Q: What does r2SCAN+U give for Zn₂MnTeO₆ (C2/c)?
A: The RMS atomic displacement (Zn, a axis, 298 K) is 0.082 Å, the RMS atomic displacement (Zn, b axis, 298 K) is 0.083 Å, the root-mean-square displacement of zinc along the c axis at 298 K is 0.080 Å, the RMS atomic displacement (Mn, a axis, 298 K) is 0.113 Å, the RMS atomic displacement (Mn, b axis, 298 K) is 0.071 Å and the root-mean-square displacement of manganese along the c axis at 298 K is 0.071 Å.

Task: estimate the r2SCAN+rVV10 result for Ba₃PtSe₂ (Immm).
Answer: RMS atomic displacement (Ba, a axis, 298 K) 0.107 Å, RMS atomic displacement (Ba, b axis, 298 K) 0.111 Å, root-mean-square displacement of barium along the c axis at 298 K 0.107 Å, RMS atomic displacement (Pt, a axis, 298 K) 0.120 Å, RMS atomic displacement (Pt, b axis, 298 K) 0.130 Å and root-mean-square displacement of platinum along the c axis at 298 K 0.117 Å

Q: What does r²SCAN give for potassium erbium double sulfate (P2₁/c)?
A: The RMS atomic displacement (S, a axis, 298 K) is 0.080 Å, the RMS atomic displacement (S, b axis, 298 K) is 0.079 Å, the root-mean-square displacement of sulfur along the c axis at 298 K is 0.081 Å, the RMS atomic displacement (O, a axis, 298 K) is 0.115 Å, the RMS atomic displacement (O, b axis, 298 K) is 0.105 Å and the root-mean-square displacement of oxygen along the c axis at 298 K is 0.116 Å.

Q: What does r2SCAN+rVV10 give for AgIn3As2S2 (P-4m2)?
A: The root-mean-square displacement of sulfur along the c axis at 298 K is 0.121 Å and the root-mean-square displacement of sulfur perpendicular to the c axis at 298 K is 0.130 Å.

Q: What does r2SCAN+U give for NiPtGeO₆ (P-31c)?
A: The root-mean-square displacement of oxygen along the c axis at 298 K is 0.076 Å and the root-mean-square displacement of oxygen perpendicular to the c axis at 298 K is 0.069 Å.

Q: What does r²SCAN give for LiGaGeO₄ (R-3)?
A: The root-mean-square displacement of lithium along the c axis at 298 K is 0.100 Å, the root-mean-square displacement of lithium perpendicular to the c axis at 298 K is 0.111 Å, the root-mean-square displacement of gallium along the c axis at 298 K is 0.074 Å, the root-mean-square displacement of gallium perpendicular to the c axis at 298 K is 0.083 Å, the root-mean-square displacement of germanium along the c axis at 298 K is 0.070 Å and the root-mean-square displacement of germanium perpendicular to the c axis at 298 K is 0.077 Å.

Task: estimate the r2SCAN+U result for BaCuFeF₇ (Cc).
Answer: RMS atomic displacement (Ba, a axis, 298 K) 0.102 Å, RMS atomic displacement (Ba, b axis, 298 K) 0.096 Å, root-mean-square displacement of barium along the c axis at 298 K 0.107 Å, RMS atomic displacement (Cu, a axis, 298 K) 0.086 Å, RMS atomic displacement (Cu, b axis, 298 K) 0.100 Å and root-mean-square displacement of copper along the c axis at 298 K 0.105 Å

Task: estimate the r²SCAN result for NH₄CsF₂ (Pnma).
Answer: RMS atomic displacement (H, a axis, 298 K) 0.211 Å, RMS atomic displacement (H, b axis, 298 K) 0.196 Å, root-mean-square displacement of hydrogen along the c axis at 298 K 0.215 Å, RMS atomic displacement (F, a axis, 298 K) 0.211 Å, RMS atomic displacement (F, b axis, 298 K) 0.181 Å and root-mean-square displacement of fluorine along the c axis at 298 K 0.187 Å

Q: What does r²SCAN give for C49 zirconium disilicide?
A: The RMS atomic displacement (Zr, a axis, 298 K) is 0.054 Å, the RMS atomic displacement (Zr, b axis, 298 K) is 0.057 Å, the root-mean-square displacement of zirconium along the c axis at 298 K is 0.055 Å, the RMS atomic displacement (Si, a axis, 298 K) is 0.069 Å, the RMS atomic displacement (Si, b axis, 298 K) is 0.076 Å and the root-mean-square displacement of silicon along the c axis at 298 K is 0.065 Å.

Task: estimate the r2SCAN+U result for Sr₇Mn₄O₁₅ (P2₁/c).
Answer: RMS atomic displacement (O, a axis, 298 K) 0.087 Å, RMS atomic displacement (O, b axis, 298 K) 0.091 Å and root-mean-square displacement of oxygen along the c axis at 298 K 0.085 Å

Q: What does r²SCAN give for YZnAsO (R-3m)?
A: The root-mean-square displacement of yttrium along the c axis at 298 K is 0.070 Å, the root-mean-square displacement of yttrium perpendicular to the c axis at 298 K is 0.074 Å, the root-mean-square displacement of zinc along the c axis at 298 K is 0.107 Å, the root-mean-square displacement of zinc perpendicular to the c axis at 298 K is 0.094 Å, the root-mean-square displacement of arsenic along the c axis at 298 K is 0.079 Å and the root-mean-square displacement of arsenic perpendicular to the c axis at 298 K is 0.081 Å.

Q: What does r2SCAN+U give for MnAl₂AsO₈ (Cmmm)?
A: The RMS atomic displacement (Mn, a axis, 298 K) is 0.050 Å, the RMS atomic displacement (Mn, b axis, 298 K) is 0.054 Å, the root-mean-square displacement of manganese along the c axis at 298 K is 0.045 Å, the RMS atomic displacement (Al, a axis, 298 K) is 0.058 Å, the RMS atomic displacement (Al, b axis, 298 K) is 0.064 Å and the root-mean-square displacement of aluminum along the c axis at 298 K is 0.051 Å.